LiCaN (Pnma, #62) | HSE06 hybrid DFT | calculated smallest direct band-gap energy E_g,dir: 2.43 eV
Li3TbTe3 (R-3, #148) | HSE06 hybrid DFT (remark: 4f levels left out) | calculated smallest direct band-gap energy E_g,dir: 2.95 eV | calculated band gap including spin-orbit coupling: 2.23 eV
LaZrTa3O11 (P6322, #182) | HSE06 hybrid DFT | calculated smallest direct band-gap energy E_g,dir: 5.37 eV | calculated band gap including spin-orbit coupling: 5.18 eV
zinc-blende ZnPo | HSE06 hybrid DFT | calculated smallest direct band-gap energy E_g,dir: 0.54 eV | calculated band gap including spin-orbit coupling: 0.00 eV
C2H9P2O6N (P-1, #2) | HSE06 hybrid DFT | calculated smallest direct band-gap energy E_g,dir: 7.60 eV
PbSe3 (P21/m) | r2SCAN+rVV10 | calculated smallest direct band-gap energy E_g,dir: 0.36 eV
GeSi2Se6 (C2/c, #15) | HSE06 hybrid DFT | calculated smallest direct band-gap energy E_g,dir: 2.05 eV | calculated band gap including spin-orbit coupling: 2.06 eV
TlCu2TaS4 (Ama2) | r2SCANh | calculated smallest direct band-gap energy E_g,dir: 2.69 eV | density: 5.60 g/cc | formation energy ΔE_cp relative to the most competing phases: 1 meV/atom
InAsS4 (I-4, #82) | HSE06 hybrid DFT | calculated smallest direct band-gap energy E_g,dir: 3.36 eV
CsAlO2 (Fd-3m, #227) | HSE06 hybrid DFT | calculated smallest direct band-gap energy E_g,dir: 6.15 eV
CuCd2AlTe4 (I-42m, #121) | HSE06 hybrid DFT | calculated smallest direct band-gap energy E_g,dir: 1.84 eV
Cu2BeSiTe4 (I-4, #82) | r2SCAN meta-GGA | calculated smallest direct band-gap energy E_g,dir: 1.11 eV
NaAlS2 (I-42d) | HSE06 hybrid DFT | calculated smallest direct band-gap energy E_g,dir: 4.78 eV
zinc-blende InP (F-43m, #216) | HSE06 hybrid DFT | calculated smallest direct band-gap energy E_g,dir: 1.36 eV | density: 4.70 g/cc | formation energy ΔE_cp relative to the most competing phases: -260 meV/atom [measured: band gap 1.29 eV (zincblende, 300 K), density 4.787 g/cm³ (300 K)]
Ga4SnSb2Se (I-42m) | HSE06 hybrid DFT | calculated smallest direct band-gap energy E_g,dir: 0.45 eV | calculated band gap including spin-orbit coupling: 0.31 eV
P2-NaCoO2 | HSE06 hybrid DFT | calculated smallest direct band-gap energy E_g,dir: 4.16 eV
paramontroseite VO2 | HSE06 hybrid DFT | calculated smallest direct band-gap energy E_g,dir: 2.63 eV | density: 4.30 g/cc | formation energy ΔE_cp relative to the most competing phases: 48 meV/atom [measured: density 4 g/cm³ (paramontroseite, orthorhombic)]
K2ZnSiTe4 (I-42m, #121) | HSE06 hybrid DFT | calculated smallest direct band-gap energy E_g,dir: 1.84 eV
LuGa(BO3)2 (R-3) | HSE06 hybrid DFT | calculated smallest direct band-gap energy E_g,dir: 7.07 eV
Ca10Si3O12(SO4)3F2 (Pm) | HSE06 hybrid DFT | calculated smallest direct band-gap energy E_g,dir: 6.49 eV
SbTeSe (C2/m, #12) | HSE06 hybrid DFT | calculated smallest direct band-gap energy E_g,dir: 0.72 eV
CdZnMnTe3 (Imm2, #44) | HSE06 hybrid DFT | calculated smallest direct band-gap energy E_g,dir: 2.18 eV | calculated band gap including spin-orbit coupling: 1.97 eV | density: 5.29 g/cc | formation energy ΔE_cp relative to the most competing phases: 9 meV/atom
Ca2SbH (Cmcm, #63) | HSE06 hybrid DFT | calculated smallest direct band-gap energy E_g,dir: 1.89 eV
C13H9N5Cl2 (P-1, #2) | HSE06 hybrid DFT | calculated smallest direct band-gap energy E_g,dir: 4.24 eV